First-principles data

According to PET-OMat-S+D3(BJ) (machine-learned potential), rhombohedral ZnGaInO4 [No. 160] (under biaxial strain of +1.6% in the (0001) plane) has an average volume per atom of 12.2 Å³ per atom.
At the DFT-PBE level, trigonal MoNbSSe3 [No. 156] shows a calculated bandgap energy of 0.00 eV.